Within DFT (LDA), Pca2₁ Hf0.5Zr0.5O2 with 3.12% Sr on cation sites, compensated by vacancies on 1.56% of O sites (lattice-matched to the polar phase's (111) plane under 0% biaxial strain, own minimum-energy orientation, cation disorder from a single Zr16Hf15SrO63 SQS) (remark: not checked against measurements) is found to have a calculated band gap Eg (counting any defect levels) of 3.6 eV. Within HISS + one-dimensional multiphonon theory with HSE06 coupling, Ni on Ti's site in rutile TiO2 (space group P42/mnm) (net spin 0 μB at charge 0 and 1 μB at charge -1) (remark: the same atoms are lower as another defect; the spin is unsure; a lower electronic state was found; depends on the cell's size; the host also self-traps holes; other routes probably dominate; such values missed their lab check badly, and real capture can be far faster) is found to have a direct nonradiative multiphonon hole capture cross section at T = 300 K, initial charge state -1 of 1.4e-19 cm². the reaction Ti(N(CH3)2)4* + H* → Ti(N(CH3)2)3* + HN(CH3)2* on Si/Ti-terminated C54-TiSi2(131) (axes a < b < c) was studied in RPBE//rev-vdW-DF2 (remark: only an estimate, as no saddle converged), where its Ea relative to separately adsorbed reactants equals 0.42 eV. Within HISS, a substitutional C impurity at the O site complexed with a substitutional La impurity at the Hf site in baddeleyite-type hafnium oxide (O site, CN = 3 (Hf), d_avg = 2.08 Å, M = 1 μB (q = +2), 2 μB (q = +1), metastable at q = +1) (remark: it has rearranged away from the named sites; one charge is never the lowest (negative U); such values missed their lab check) is found to have a vertical luminescence energy for conduction-band electron capture, initial defect charge +2 of 0.80 eV and a vertical excitation energy from the defect level to the CBM, initial charge state +1 of 3.06 eV.